Calculated properties

r2SCAN+D3(BJ)-ATM predicts that Zn$_{2}$SnSiN$_{4}$ [Pmn2$_{1}$, no. 31] has a mean atomic volume of 11.6 Å3/atom.
r²SCAN predicts that a Co$_{Si}$ center (next to 3 Ge and 1 Sn) in ordered Si$_{0.5}$Ge$_{0.25}$Sn$_{0.25}$ [R$\bar{3}$m, no. 166] (1-in-16 replacement) has a cell length a of 4.075 Å, a lattice parameter c of 39.99 Å, an average of the 4 shortest interatomic distances from the doping site of 2.353 Å and a relative change in volume per atom of -1.296 %.
r²SCAN gives a (100) slab of IrZn$_{8}$ [I4/mmm, no. 139] (slab thickness = 8.1 Å) an E$_{surf}$ of 1.00 J/m^2.
PET-OMat-S (machine-learned potential) predicts that TiMo$_{2}$Al [F$\bar{4}$3m, no. 216] has an enthalpy of formation of -0.19 eV atom⁻¹.
GGA-PBEsol predicts that a (110) slab of Zr$_{4}$AuAg [P4/mmm, no. 123] (slab thickness = 4.6 Å) has an E$_{surf}$ of 1.75 J/m^2.
r²SCAN predicts that a (110) slab of La$_{8}$PtAu$_{2}$ [C2/m, no. 12] (slab thickness = 10.0 Å) has a computed energy band gap of 0.00 eV.
r²SCAN gives Ba substituting for Rb (site 2 of 2) in Rb2PdF2Cl2 [Pmm2] (1 in 8) a cell length a of 3.892 Å, a cell length b of 6.698 Å, a lattice parameter c of 6.795 Å, an average of the 4 shortest interatomic distances from the doping site of 2.681 Å and a relative change in volume per atom of -1.762 %.
HSE predicts that YWN$_{3}$ [Cmcm, no. 63] has a cell length a of 3.423 Å, a cell length b of 13.15 Å, a lattice parameter c of 6.018 Å, a density of 7.718 g/cm3, an average distance from each atom to its closest neighbor of 1.947 Å and a minimum interatomic distance of 1.810 Å.
GGA-PBEsol gives a (001) film of Nb$_{2}$W (≈10 Å thick, Nb → Ta substitution at the outermost Nb sites) an average DOS within approximately ±0.2 eV of the Fermi level of 1.073 states/eV per atom.
GGA-PBEsol predicts that a (100) film of Ti$_{2}$Pt (~8 Å thick) has a WF of 3.82 eV.
r²SCAN gives a (11$\bar{2}$0) slab of TiRhZn [P$\bar{3}$m1, no. 164] (slab thickness = 6.5 Å) an average DOS within approximately ±0.2 eV of the Fermi level of 0.683 states/eV per atom.
DFT-LDA predicts that a sheet of MnS2 [P-3m1] (1 layer) has an electron affinity of 5.74 eV.